First-principles data

DFT-r2SCAN gives Nd3Y2Ge3 (11-22) (space group P6_3/mcm, no. 193) a specific surface energy of 1.03 J/m2.

r2SCAN+rVV10 gives Hg2ZnTe3 (010) (space group Cc, no. 9) a specific surface energy of 0.30 J/m2.

r2SCAN+rVV10 predicts that Ba3SnO5 (100) (space group P4/mmm, no. 123) has a specific surface energy of 1.06 J/m2.

DFT-r2SCAN predicts that the (001) surface of Ca7Mn16BeAs16 (space group Cm) (remark: may be polar) has a specific surface energy of 1.07 J/m2.

DFT-r2SCAN predicts that HfZnP2 (01-12) (space group P3m1, no. 156) has a specific surface energy of 0.80 J/m2.

DFT-r2SCAN gives Hf9Ta7N24 (001) (space group Pm, no. 6) a specific surface energy of 1.66 J/m2.

DFT-r2SCAN predicts that Ac3AsSe3 (12-32) (space group R3c, no. 161) has a specific surface energy of 0.81 J/m2.

r2SCAN+rVV10 predicts that Zr4Ni4SnGe3 (100) (space group P-43m, no. 215) (no spin) (remark: may be polar) has a specific surface energy of 2.30 J/m2.

DFT-r2SCAN gives La2ON (10-17) (space group R-3m, no. 166) a specific surface energy of 0.94 J/m2.

DFT-r2SCAN predicts that Bi2MoO6 (110) (space group Aea2, no. 41) has a specific surface energy of 0.57 J/m2.

DFT-r2SCAN predicts that Cu3AsSe4 (112) (space group I-42m, no. 121) has a specific surface energy of 0.33 J/m2.

DFT-r2SCAN predicts that KGaTe2 (110) (space group I4/mcm, no. 140) has a specific surface energy of 0.20 J/m2.

DFT-r2SCAN predicts that La3CAs (001) (space group Pnma, no. 62) has a specific surface energy of 0.76 J/m2.

DFT-r2SCAN predicts that the (102) surface of KAgY2F8 (space group P21/m) has a specific surface energy of 0.54 J/m2.

DFT-r2SCAN predicts that CoPt (001) (space group Cmcm, no. 63) has a specific surface energy of 1.97 J/m2.

DFT-r2SCAN predicts that Zr4CAs (041) (space group Cmc2_1, no. 36) has a specific surface energy of 1.72 J/m2.

DFT-r2SCAN gives FeSiB (11-1) (space group C2/m, no. 12) a specific surface energy of 1.80 J/m2.

DFT-r2SCAN predicts that CaAl3C2N (10-11) (space group P6_3/mmc, no. 194) (remark: may be polar) has a specific surface energy of 1.72 J/m2.

r2SCAN+rVV10 gives Ir(HF2)3 (100) (space group Im-3, no. 204) (another cut) (remark: perhaps lowered by a distortion) a specific surface energy of 0.73 J/m2.

r2SCAN+D4 predicts that the (001) surface of AlMo3Si2ON8H3 (space group Cm) (remark: may be polar) has a specific surface energy of 0.33 J/m2.

DFT-r2SCAN gives C14 ZrAl2 (10-11) a specific surface energy of 1.82 J/m2.

DFT-r2SCAN gives LiAl2TaO6 (2-1-16) (space group R3, no. 146) a specific surface energy of 1.74 J/m2.

DFT-r2SCAN gives chalcopyrite BeSnAs2 (001) a specific surface energy of 0.93 J/m2.

DFT-r2SCAN predicts that Co3Si7 (111) (space group Im-3m, no. 229) (no spin) has a specific surface energy of 1.51 J/m2.

r2SCAN+rVV10 gives NbPt5Si2 (001) (space group P4/mcc, no. 124) (remark: perhaps lowered by a distortion) a specific surface energy of 1.96 J/m2.

DFT-r2SCAN predicts that La6Zn2O6Te2Se3 (001) (space group I-4m2, no. 119) (another cut) (remark: may be polar) has a specific surface energy of 1.73 J/m2.

r2SCAN+rVV10 predicts that Tl3ZnCl5 (103) (space group I4/mcm, no. 140) (remark: perhaps lowered by a distortion) has a specific surface energy of 0.31 J/m2.

r2SCAN+rVV10 predicts that 1T-MoS2 (10-11) (space group P-3m1, no. 164) (remark: perhaps lowered by a distortion) has a specific surface energy of 0.35 J/m2.

DFT-r2SCAN gives the (103) surface of Fe5SiB2 (space group I4/mcm) a specific surface energy of 2.48 J/m2.

r2SCAN+rVV10 gives AgSbS (201) (space group Pnma, no. 62) a specific surface energy of 0.44 J/m2.

DFT-r2SCAN gives NaTi6Ta4V3NS25 (0001) (space group P3, no. 143) (remark: may be polar) a specific surface energy of 0.06 J/m2.

DFT-r2SCAN predicts that CsCl-type TiFe (210) (no spin) has a specific surface energy of 3.21 J/m2.